First-principles data

* adsorbed NH3 on the (111) surface of iridium, lateral cell area: 1.03 nm²: harmonic free energies on r²SCAN+rVV10//rev-vdW-DF2 (remark: rough, and ignores reactions) equilibrium θ under NH3 (10 Pa, 200 °C) 2.9 per nm², equilibrium θ under NH3 (10 Pa, 300 °C) 1.0 per nm², equilibrium θ under NH3 (10 Pa, 400 °C) 0.0 per nm²
* overlayer of NH3 on Si-terminated NiSi2(111), lateral cell area: 1.15 nm²: harmonic free energies on RPBE//rev-vdW-DF2 (remark: not checked against measurements; rough, and ignores reactions) equilibrium θ under NH3 (10 Pa, 200 °C) 0.0 per nm², equilibrium θ under NH3 (10 Pa, 300 °C) 0.0 per nm², equilibrium θ under NH3 (10 Pa, 400 °C) 0.0 per nm²
* N/HfN(100) adlayer system with atomic N on the mixed Hf/N termination, lateral cell area: 1.03 nm²: harmonic free energies on rev-vdW-DF2 (remark: not checked against measurements; rough, and ignores reactions) equilibrium θ under N2 (10 Pa, 200 °C) 0.0 per nm², equilibrium θ under N2 (10 Pa, 300 °C) 0.0 per nm², equilibrium θ under N2 (10 Pa, 400 °C) 0.0 per nm²
* adlayer of atomic H on Al/Cu-terminated θ-CuAl2(101), lateral cell area: 1.41 nm²: harmonic free energies on optB88-vdW//rev-vdW-DF2 (remark: not checked against measurements; rough, and ignores reactions) equilibrium θ under H2 (10 Pa, 200 °C) 0.0 per nm², equilibrium θ under H2 (10 Pa, 300 °C) 0.0 per nm², equilibrium θ under H2 (10 Pa, 400 °C) 0.0 per nm²
* layer of CO adsorbed on the silicon-terminated (210) face of HfSi (indexed with b < c < a), lateral cell area: 1.07 nm²: harmonic free energies on r²SCAN+rVV10//rev-vdW-DF2 (remark: not checked against measurements; rough, and ignores reactions) equilibrium θ under CO (10 Pa, 200 °C) 5.6 per nm², equilibrium θ under CO (10 Pa, 300 °C) 5.6 per nm², equilibrium θ under CO (10 Pa, 400 °C) 0.0 per nm²
* Zn/Cu(111) adlayer system with atomic Zn, lateral cell area: 0.9 nm²: harmonic free energies on r²SCAN+rVV10//rev-vdW-DF2 (remark: not checked against measurements; rough, and ignores reactions; a lower bound, as no denser layer was counted) equilibrium coverage (200 °C, under 10 Pa of Zn) 17.7 per nm², equilibrium coverage (300 °C, under 10 Pa of Zn) 17.7 per nm², equilibrium coverage (400 °C, under 10 Pa of Zn) 17.7 per nm²
* an adlayer of atomic Zn on Co(0001), 0.85 nm² cell: harmonic free energies on RPBE//rev-vdW-DF2 (remark: not checked against measurements; rough, and ignores reactions) equilibrium coverage (200 °C, under 10 Pa of Zn) 14.1 per nm², equilibrium coverage (300 °C, under 10 Pa of Zn) 0.0 per nm², equilibrium coverage (400 °C, under 10 Pa of Zn) 0.0 per nm²
* atomic O adlayer on the Sc/Si-terminated ScSi(010) surface (c < a < b), lateral cell area: 1.16 nm²: harmonic free energies on optB88-vdW//rev-vdW-DF2 (remark: not checked against measurements; rough, and ignores reactions; a lower bound, as no denser layer was counted) equilibrium θ under O2 (10 Pa, 200 °C) 16.3 per nm², equilibrium θ under O2 (10 Pa, 300 °C) 16.3 per nm², equilibrium θ under O2 (10 Pa, 400 °C) 16.3 per nm²
* atomic H adlayer on Co/Si-terminated CoSi2(110), lateral cell area: 1.21 nm²: harmonic free energies on optB88-vdW//rev-vdW-DF2 (remark: not checked against measurements; rough, and ignores reactions) equilibrium θ under H2 (10 Pa, 200 °C) 0.0 per nm², equilibrium θ under H2 (10 Pa, 300 °C) 0.0 per nm², equilibrium θ under H2 (10 Pa, 400 °C) 0.0 per nm²
* adsorbed layer of Br atoms on Si-terminated Mo5Si3(110), lateral cell area: 1.01 nm²: harmonic free energies on rev-vdW-DF2 (remark: not checked against measurements; rough, and ignores reactions) equilibrium θ under Br2 (10 Pa, 200 °C) 8.0 per nm², equilibrium θ under Br2 (10 Pa, 300 °C) 7.0 per nm², equilibrium θ under Br2 (10 Pa, 400 °C) 7.0 per nm²
* I/Pt(111) adlayer system with atomic I, lateral cell area: 1.29 nm²: harmonic free energies on rev-vdW-DF2 (remark: rough, and ignores reactions) equilibrium θ under I2 (10 Pa, 200 °C) 6.2 per nm², equilibrium θ under I2 (10 Pa, 300 °C) 6.2 per nm², equilibrium θ under I2 (10 Pa, 400 °C) 5.4 per nm²
* NH3-covered Si-terminated PtSi(011) (cell axes b < a < c), lateral cell area: 1.58 nm²: harmonic free energies on RPBE//rev-vdW-DF2 (remark: not checked against measurements; rough, and ignores reactions) equilibrium θ under NH3 (10 Pa, 200 °C) 0.0 per nm², equilibrium θ under NH3 (10 Pa, 300 °C) 0.0 per nm², equilibrium θ under NH3 (10 Pa, 400 °C) 0.0 per nm²
* atomic H adlayer on Si/Ti-terminated Ti5Si3(0001), lateral cell area: 1.44 nm²: harmonic free energies on optB88-vdW//rev-vdW-DF2 (remark: not checked against measurements; rough, and ignores reactions) equilibrium θ under H2 (10 Pa, 200 °C) 4.2 per nm², equilibrium θ under H2 (10 Pa, 300 °C) 4.2 per nm², equilibrium θ under H2 (10 Pa, 400 °C) 2.1 per nm²
* adsorbed NH3 on the (110) surface of tungsten, lateral cell area: 1.14 nm²: harmonic free energies on optB88-vdW//rev-vdW-DF2 (remark: rough, and ignores reactions) equilibrium θ under NH3 (10 Pa, 200 °C) 0.9 per nm², equilibrium θ under NH3 (10 Pa, 300 °C) 0.0 per nm², equilibrium θ under NH3 (10 Pa, 400 °C) 0.0 per nm²
* adsorbed NH3 on the (111) surface of rhodium, lateral cell area: 1.01 nm²: harmonic free energies on RPBE//rev-vdW-DF2 (remark: rough, and ignores reactions) equilibrium θ under NH3 (10 Pa, 200 °C) 0.0 per nm², equilibrium θ under NH3 (10 Pa, 300 °C) 0.0 per nm², equilibrium θ under NH3 (10 Pa, 400 °C) 0.0 per nm²
* layer of surface-bound PF3 on a (110) slab of tetragonal MoSi2 terminated by both Mo and Si atoms, lateral cell area: 1.25 nm²: harmonic free energies on optB88-vdW//rev-vdW-DF2 (remark: not checked against measurements; rough, and ignores reactions) equilibrium θ under PF3 (10 Pa, 300 °C) 4.8 per nm², equilibrium θ under PF3 (10 Pa, 400 °C) 3.2 per nm²